First-principles data

formula & system & functional & remark & result \\
\hline
F-covered AlN(0001) (3 F per 4 topmost Al) & surface Al atom (bonded to F and 3 N; 1.7 Å below the adsorbate-free surface's top heavy atom; one of 2 alike) beside intact adsorbed MoO2Cl2, at a coverage of 1.00/nm² & PBEsol ΔSCF on r2SCAN+rVV10 geometries & its lab check passed, but had no case like this; the slab has an unscreened polarization field; the slab's own field lowers the top's lines by roughly 0.55 eV against the substrate's; a bond of the surface opens & core-level Al 2p3/2 binding-energy shift (relative to the substrate's own line) -0.53 eV \\
clean α-Al$_{2}$O$_{3}$(1$\bar{1}$02) slab & surface Al atom (bonded to 5 O, and to O of the adsorbate; 0.2 Å below the adsorbate-free surface's top heavy atom; one of 2 alike) beside reacted acetic acid (split into C2H3O2 (on Al) and H (on O)), at a coverage of 0.82/nm² & r2SCAN ΔSCF on r2SCAN+rVV10 geometries & other products may be lower & core-level Al 2p3/2 binding-energy shift (relative to the substrate's own line) 0.15 eV; initial-state part of the Al 2p3/2 shift (relative to the substrate's own line) -0.06 eV; final-state (screening) part of the Al 2p3/2 shift (relative to the substrate's own line) 0.21 eV \\